First-principles data

Within PBE, ZrSiO$_4$ (P2) (on the lattice of TiSiO4) is found to have an avg. NN distance r$_{NN}$ of 1.718 Å and a mean bond length between the Zr site and its 4 nearest neighbours of 1.961 Å.
Within r2SCAN, K$_2$BiAsSnS$_6$ (P3) (+3% biaxial strain in the (0001) plane, other dimensions held) is found to have an avg. NN distance r$_{NN}$ of 2.594 Å, a d$_{min}$(As–first shell) of 2.306 Å and a longest As bond length in the first coordination shell of 2.306 Å.
Within r2SCAN, Au$_6$AsPO$_8$ (P23) (on the lattice of Ag6AsPO8) is found to have an avg. NN distance r$_{NN}$ of 1.896 Å and a mean bond length between the Au site and its 4 nearest neighbours of 2.372 Å.
Within PBE, SiC (F$\bar{4}$3m) (on the lattice of GeC) is found to have an avg. NN distance r$_{NN}$ of 1.994 Å and a mean bond length between the Si site and its 4 nearest neighbours of 1.994 Å.
Li$_4$Au$_3$Cu$_3$Ge$_2$ (Cm) (+3.6% biaxial strain in the (010) plane, other dimensions held) was studied in PBE, where its avg. NN distance r$_{NN}$ equals 2.699 Å, its d$_{min}$(Ge–first shell) equals 2.529 Å and its longest Ge bond length in the first coordination shell equals 2.688 Å.
Within PBE, Ta2O5 (Pmmn) (-1.5% biaxial strain in the (010) plane, other dimensions held) is found to have an avg. NN distance r$_{NN}$ of 1.931 Å, a d$_{min}$(Ta–first shell) of 1.904 Å and a longest Ta bond length in the first coordination shell of 2.222 Å.
Within rev-vdW-DF2, WMo$_3$O$_{12}$ (Pm) (-1.5% biaxial strain in the (001) plane, other dimensions held) is found to have an avg. NN distance r$_{NN}$ of 1.775 Å, a d$_{min}$(W–first shell) of 1.710 Å and a longest W bond length in the first coordination shell of 2.010 Å.
CoPd$_2$Pt (Cm) (on the lattice of CoPd2Ni) was studied in PBE, where its avg. NN distance r$_{NN}$ equals 2.593 Å and its mean bond length between the Pt site and its 12 nearest neighbours equals 2.659 Å.
Within PBE, Nb$_2$GaC MAX phase (on the lattice of Nb2AlC) is found to have an avg. NN distance r$_{NN}$ of 2.356 Å and a mean bond length between the Ga site and its 12 nearest neighbours of 2.995 Å.
CaC2-type BaO$_2$ (+2% uniaxial strain along [100], other dimensions held) was studied in PBEsol, where its avg. NN distance r$_{NN}$ equals 1.865 Å, its d$_{min}$(O–first shell) equals 1.479 Å and its longest O bond length in the first coordination shell equals 1.479 Å.
Within PBE, RuCoIr$_2$Si$_8$ (P2/m) (on the lattice of RuCoNi2Si8) is found to have an avg. NN distance r$_{NN}$ of 2.302 Å and a mean bond length between the Ir site and its 8 nearest neighbours of 2.410 Å.
Within PBE, TaCo$_2$ (Fd$\bar{3}$m) (on the lattice of HfCo2) is found to have an avg. NN distance r$_{NN}$ of 2.577 Å and a mean bond length between the Ta site and its 16 nearest neighbours of 2.889 Å.
A free-standing 2D crystal of HfNbSe$_4$ (on the lattice of HfVSe4) was studied in PBEsol, where its avg. NN distance r$_{NN}$ equals 2.602 Å, its separation of the outermost nuclei along the surface normal equals 3.308 Å and its mean bond length between the Nb site and its 6 nearest neighbours equals 2.596 Å.
GaAl11 (Amm2) (+2.25% shear strain between [010] and [001]) was studied in PBEsol, where its avg. NN distance r$_{NN}$ equals 2.797 Å, its d$_{min}$(Al–first shell) equals 2.793 Å and its longest Al bond length in the first coordination shell equals 2.882 Å.
Within PBEsol, a free-standing 2D crystal of GeSSe (-0.8% biaxial strain in its plane) is found to have an avg. NN distance r$_{NN}$ of 2.454 Å, a separation of the outermost nuclei along the surface normal of 2.924 Å, a d$_{min}$(S–first shell) of 2.420 Å and a longest S bond length in the first coordination shell of 2.420 Å.
Within PBEsol, orthorhombic tridymite (SiO$_2$) (C222$_1$) (+4.5% uniaxial strain along [010], other dimensions held) is found to have an avg. NN distance r$_{NN}$ of 1.616 Å, a d$_{min}$(Si–first shell) of 1.613 Å and a longest Si bond length in the first coordination shell of 1.622 Å.
wurtzite SiGe (P63mc) (-2.4% biaxial strain in the (0001) plane, other dimensions held) was studied in PBEsol, where its avg. NN distance r$_{NN}$ equals 2.351 Å, its d$_{min}$(Ge–first shell) equals 2.351 Å and its longest Ge bond length in the first coordination shell equals 2.386 Å.
Within r2SCAN, YGaAl$_2$N$_4$ (C2/m) (+1% uniaxial strain along [100], other dimensions held) is found to have an avg. NN distance r$_{NN}$ of 2.056 Å, a d$_{min}$(Al–first shell) of 1.975 Å and a longest Al bond length in the first coordination shell of 2.254 Å.
Fe$_2$Co$_2$N (P4/mmm) (+1.6% biaxial strain in the (001) plane, other dimensions held) was studied in PBE, where its avg. NN distance r$_{NN}$ equals 2.039 Å, its d$_{min}$(N–first shell) equals 1.842 Å and its longest N bond length in the first coordination shell equals 1.923 Å.
Within PBEsol, Ag$_2$Mg$_2$CO (R3m) (+1.6% biaxial strain in the (0001) plane, other dimensions held) is found to have an avg. NN distance r$_{NN}$ of 2.229 Å, a d$_{min}$(Mg–first shell) of 1.920 Å and a longest Mg bond length in the first coordination shell of 2.267 Å.
YCrO3 (Pnma) (+2% biaxial strain in the (100) plane, other dimensions held) was studied in r2SCAN (remark: not the ground state), where its avg. NN distance r$_{NN}$ equals 2.065 Å, its d$_{min}$(Y–first shell) equals 2.262 Å and its longest Y bond length in the first coordination shell equals 2.733 Å.
InGa3AlP5 (Cm) (on the lattice of InGa3AlAs5) was studied in PBE, where its avg. NN distance r$_{NN}$ equals 2.495 Å and its mean bond length between the P site and its 4 nearest neighbours equals 2.528 Å.
Within PBEsol, Co$_2$GeSi (P4/mmm) (on the lattice of Ru2GeSi) is found to have an avg. NN distance r$_{NN}$ of 2.517 Å and a mean bond length between the Co site and its 14 nearest neighbours of 2.732 Å.
SnSi$_2$Ge$_3$ (P3m1) (+1% uniaxial strain along [0001], other dimensions held) was studied in LDA, where its avg. NN distance r$_{NN}$ equals 2.423 Å, its d$_{min}$(Ge–first shell) equals 2.378 Å and its longest Ge bond length in the first coordination shell equals 2.633 Å.